C22H14O3 (P-1) was studied in r²SCAN+rVV10, where its mean Bader charge on carbon atoms equals 0.11 e, its mean Bader charge on hydrogen atoms equals 0.08 e and its mean Bader charge on oxygen atoms equals -1.19 e.